Calculated properties

## amorphous In-Ga mixed oxide with a molar In-to-Ga ratio of 1:5, O atom (neighbours Ga at 1.82 Å (which has 4 O), Ga at 1.86 Å (5 O), Ga at 2.10 Å (5 O); 2.21 Å from the defect) at an O vacancy (charge +2; the missing O was bonded to 3 Ga; nearest metals Ga at 2.0 Å, Ga at 2.0 Å, Ga at 2.3 Å, Ga at 2.8 Å and Ga at 3.0 Å)
r2SCAN results
remark: not checked against measurements; a learned potential made the glass; without the cell's charged background, about 0.2 eV higher per unit of positive charge; with the core hole its sign may differ
ΔE$_B$(O 1s, initial state) with respect to the pristine-film O average: 0.44 eV
O 1s binding energy shift in the initial-state approximation, relative to the same atom without the defect: 0.99 eV

## hydroxylated α-quartz SiO$_2$(10-10) with 7.6 vicinal silanol groups per nm², intact adsorbed AlMe2Cl, θ = 0.76 nm⁻²
r2SCAN on r2SCAN+rVV10 geometries results
vacuum-level shift upon adsorption (vs. the adsorbate-free surface): 0.34 eV

## tantalum aluminum carbide (Ta$_2$AlC) (space group P6$_3$/mmc), diffusion of interstitial Ge
r2SCAN results
remark: not checked against measurements
activation energy for migration within the (001) plane: 0.24 eV
upper bound on the migration barrier for three-dimensional diffusion: 7.47 eV
dissolution energy of Ge at the rate-limiting saddle point (reference: bulk germanium): 2.77 eV

## O interstitial near the interface between Al$_2$O$_3$ and As-terminated In$_{0.5}$Ga$_{0.5}$As(001), 3.1 Å into the In0.5Ga0.5As from interface 1, the upper As-terminated (001) face of In0.5Ga0.5As against Al2O3, bonded to 1 As + 1 Ga at charge 0, bonded to 1 Al + 1 Ga at charge -2, Fermi level at the VBM of In0.5Ga0.5As, against O2 molecules
r2SCAN results
remark: one site in one model; not checked against measurements
formation energy, charge state 0: -1.52 eV

## amorphous Si2N2O, reaction Si-N + H2S → Si-SH + H-N of one molecule with one Si-N bond, at one 1.75 Å bond picked as typical, with the attacked Si bonded to 1 O and 3 N, and the leaving N to 3 Si at angles of 87° and 134° to the bond
transition-state theory on r2SCAN+rVV10 results
remark: not checked against measurements; a learned potential made the glass; may be several orders of magnitude too high; the attacked bond doesn't fully break; no tunnelling or back reaction
log10 of the reaction rate constant k in s⁻¹ at 25 °C, starting from the molecular precursor state beside the bond: -49.5
decadic logarithm of the rate in s⁻¹, normalised per bond, with the dissolved molecules in equilibrium with 1 bar of gas at 25 °C: -59.6

## diamond-cubic germanium (space group Fd-3m), Te$_{\mathrm{Ge}}$ center, neutral, defect concentration 1 × 10²⁰ cm⁻³
PBEsol (partly with r2SCAN force constants) + T-matrix and Boltzmann transport results
remark: the same calculation in r2SCAN missed its lab check; from a small supercell, whose images affect the defect strongly; the host's gap nearly or wholly closes in this functional; the force constants are rough
suppression of the phonon thermal conductivity at 300 K: 32 %
added lattice thermal resistivity Δ(1/κ$_L$) at 300 K: 9.5 m K/kW

## gaseous Si(OH)3, name: trihydroxosilicon
binary-encounter-Bethe (BEB) theory on G0W0 levels//ωB97X-D3(BJ) results
remark: not checked against measurements
ionization rate constant K$_{iz}$ for Maxwellian electrons at T$_e$ = 2 eV: 2.2e-16 m³/s
ionization rate constant K$_{iz}$ for Maxwellian electrons at T$_e$ = 3 eV: 1.6e-15 m³/s
ionization rate constant K$_{iz}$ for Maxwellian electrons at T$_e$ = 5 eV: 1e-14 m³/s
ionization rate constant K$_{iz}$ for Maxwellian electrons at T$_e$ = 10 eV: 5.5e-14 m³/s

## I/Si(100), coverage 8.5 I nm⁻², adsorbed on the clean p(2×2) buckled-dimer reconstruction, removal of one surface atom as SiI4(g), cell area 1.18 nm²
rev-vdW-DF2//r2SCAN+rVV10 results
remark: not checked against measurements; a rebuilt layer, which a real surface needn't reach; an upper bound
energy cost of removal at the easiest site found, with any ligands abstracted from the surface: 1.35 eV

## bare w-ZnO(10-10), C atom (in C9H17N2Zr; bonded to H, 2 C and Zr; one of 5 alike) of the adsorbed product of the step ZrCp(NMe2)3 → Zr(C5H5)(NMe2)2* + NMe2*, θ = 0.75 nm⁻²
PBEsol ΔSCF on r2SCAN+rVV10 geometries results
remark: not checked against measurements; the product may have lower forms
C 1s ΔBE relative to C bonded to H, 2 C and Zr in gaseous CpZr(NMe2)3: 0.53 eV

## the aqueous cleavage of the Si-N bond of Si(NHSiH3)2F-NHSiH3 (a cluster model of silicon nitride) by H3PO4 with H3O⁺, 3 further explicit waters, etchant at 1 mol/L, its parts already together, associative path
ωB97M-V/SMD//B3LYP-D4 results
remark: this method missed its lab check
Gibbs energy change ΔG for forming the prereaction complex from the separated reactants at 25 °C: 19.5 kJ mol⁻¹
ΔG‡(TS1) vs. separated reactants (Si–O formation, 25 °C): 28.9 kJ mol⁻¹
free energy of the adduct intermediate relative to the isolated reactants at 25 °C: -1.6 kJ mol⁻¹
G$_{rel}$(TS2) at 25 °C (Si–N bond rupture, isolated reactants = 0): 11.5 kJ mol⁻¹

## bare Mo(110), band of the antisymmetric C-H stretch of CH2 bonded to C and three Mo (one mode per cell) at the reacting site before the step Et* + H* → C2H6 (earlier: C2H6 dissociates at a bond to H), 1.1 nm² cell
r2SCAN+rVV10 results
remark: such values missed their lab check in r2SCAN+rVV10
harmonic frequency: 2687 cm-1
ω$_{harm}$ (D in place of H): 1987 cm-1

## Ta2C (space group P-3m1), Pd on Ta's site
r2SCAN results
remark: not checked against measurements
solution energy of Pd relative to bulk Pd and bulk Ta: 2.74 eV